DFT results

Crystal & Case & Method & Remark & Thermodynamic transition level 0/-1 above the valence band edge for -2% biaxial strain on (001), in the most stable defect orientation [eV] & Thermodynamic transition level 0/-1 above the valence band edge for +2% biaxial strain on (001), in the most stable defect orientation [eV] \\
\hline
Si-I & Pt$_{\mathrm{Si}}$-Li$_{\mathrm{i}}$, lowest-energy configuration for each charge state & HSE06 & the spin is unsure; a charge isn't stable at this strain & 0.913 & 0.879 \\